DFT results

## ordered In0.5Ga0.5Sb (space group Pmc21, no. 26), (110) facet, 11.6 Å film
PBEsol results
electron affinity: 4.02 eV

## Zr3C2Si (space group P63/mmc), neutral C vacancy, 36-atom cell, from the pure elements
r²SCAN results
defect formation energy: 2.61 eV

## Ac2 Co1 Cu1 O6 (space group C2/m, no. 12), neutral Co vacancy defect, 40-atom cell
PBEsol results
density of states within about 0.4 eV of the Fermi level: 0.514 states/eV per atom
spin polarisation near the Fermi level: -54.26 %
largest spin moment on one atom: 1.282 μB

## Li4 O5 Se1 (space group C2/c, no. 15), (001) facet, 15.5 Å film
HSE06 results
computed smallest direct gap: 5.048 eV

## Co1 Fe3 Ta2 (space group P63/mmc, no. 194), (10-10) facet, 12.2 Å film
MACE-MPA-0 (machine-learned potential) results
surface energy: 2.66 J/m2

## La3N2S (space group P-3m1)
AM05 results
density of states within about 0.4 eV of the Fermi level: 0.269 states/eV per atom

## Ir1 Mn1 Zr1 (space group C2/m, no. 12), Mn-site Re, 1 in 12
HSEsol results
density of states within about 0.4 eV of the Fermi level: 0.598 states/eV per atom
spin polarisation near the Fermi level: -1.06 %
net spin moment of the cell: 2.79 μB
largest spin moment on one atom: 3.662 μB

## C1 N2 Nb3 (space group P-62m, no. 189)
PBEsol results
lowest optical phonon at the zone centre (negative if imaginary): 227.0 cm⁻¹

## Mn3 Nb2 Si1 (space group P63/mmc, no. 194)
HSE06 results
remark: doubtful
volume: 15.7 Å³/atom

## Ti1 Zn1 Zr4 (space group P4/mmm, no. 123), (101) facet, 12.0 Å film
GAM results
density of states within about 0.2 eV of the Fermi level: 1.443 states/eV per atom

## CdCN2 (cadmium carbodiimide) (space group I-42d, no. 122), (110) facet, 3.4 Å film
WC results
surface energy: 0.34 J/m2

## Na2GeO3 (space group Cm), neutral Na vacancy, 36-atom cell, from the pure elements
GAM results
remark: doubtful: it includes the strain energy of another functional's geometry
defect formation energy: 4.10 eV

## Ge1 Si2 Ti6 (space group P-62m, no. 189)
PBEsol results
volume: 15.5 Å³/atom

## Al2 Cu1 Ni3 (space group P4/mmm, no. 123)
HISS results
density of states within about 0.2 eV of the Fermi level: 0.360 states/eV per atom

## Ba2 Ge3 Ni1 Pt4 (space group P-4m2, no. 115), neutral Pt vacancy defect (site 2 of 3), 30-atom cell
HSE06 results
density of states within about 0.4 eV of the Fermi level: 0.513 states/eV per atom

## AlB2-type MnB2 (space group P6/mmm), Zn substituting for Mn, 1 in 8
PBEsol+SOC results
density of states within about 0.4 eV of the Fermi level: 0.299 states/eV per atom
net spin moment of the cell: 3.827 μB
largest spin moment on one atom: 2.681 μB
largest orbital moment on one atom, in size: 0.009 μB

## ordered NbW0.2Mo0.8 (space group P4/mmm, no. 123), (101) facet, 9.4 Å film
HSE06 results
remark: doubtful: the cells may differ in a second way, such as a distortion that only some of them made, so their differences needn't come from the stated change
work function: 3.75 eV

## Ag6 Ga1 Zn1 (space group P4/mmm, no. 123)
LDA results
density of states within about 0.4 eV of the Fermi level: 0.294 states/eV per atom

## Mo1 Si8 Ti6 W1 (space group Cmmm, no. 65)
LDA results
remark: doubtful: it includes the strain energy of another functional's geometry
energy of mixing from Ti3MoSi4 and Ti3WSi4 in the Pmmm structure: -0.378 meV/atom

## Ge2 Mo5 V1 (space group P-4m2, no. 115), neutral antisite vanadium on the Mo sublattice (next to 4 Ge, 8 Mo and 2 V), 32-atom cell, from the pure elements
LDA results
remark: doubtful: it includes the strain energy of another functional's geometry
defect formation energy: -0.47 eV

## Pd4 Ti3 (space group I4/mmm, no. 139), (101) facet, 9.6 Å film
PBEsol results
work function: 4.21 eV

## PuOCl (plutonium oxide chloride) (space group P4/nmm, no. 129), (100) facet, 9.8 Å film
PBEsol results
mean distance to the nearest neighbour: 2.468 Å
distance between the film's outermost nuclei: 7.877 Å
shortest distance between two atoms: 2.164 Å

## YScAsTe (space group Cm)
rev-vdW-DF2 results
remark: doubtful: it includes the strain energy of another functional's geometry
energy of formation: -1.45 eV/atom

## BaCaPb (space group Pnma), Bi substituting for Pb, 1 in 8
r²SCAN results
substitution energy: -0.43 eV

## Al3 Cu8 (space group C2/m, no. 12), (100) facet, 11.9 Å film
LDA results
density of states within about 0.2 eV of the Fermi level: 0.370 states/eV per atom

## BeZn3S4 (space group P-43m), Ga substituting for Zn, 1 in 12
LDA results
net spin moment of the cell: 0.923 μB
largest spin moment on one atom: 0.251 μB

## MnPdCu4 (space group F-43m), Re substituting for Mn, 1 in 4
HSE03 results
density of states within about 0.4 eV of the Fermi level: 0.344 states/eV per atom
spin polarisation near the Fermi level: -8.31 %
net spin moment of the cell: 15.2 μB
largest spin moment on one atom: 4.496 μB

## SrMg2Au4Al (space group R-3m), neutral Mg vacancy, 32-atom cell, from the pure elements
HSE06 results
remark: doubtful: it includes the strain energy of another functional's geometry
defect formation energy: 1.29 eV

## AgNiO2 (silver nickel oxide) (space group C2/m, no. 12), (100) facet, 5.2 Å film
PBEsol results
electron affinity: 5.22 eV

## Cr3 Si4 (space group I4/mmm, no. 139), (110) facet, 6.4 Å film
PBEsol results
surface energy: 2.04 J/m2

## Cd1 O3 V1 (space group Pnma, no. 62)
PBEsol+DMFT results
largest lasting moment of a d shell in the paramagnet: 0.998 μB
largest instantaneous moment of a d shell: 1.583 μB

## C1 Hf1 Te1 Zr1 (space group P-3m1, no. 164), Hf-site W, 1 in 8
LDA results
density of states within about 0.4 eV of the Fermi level: 0.297 states/eV per atom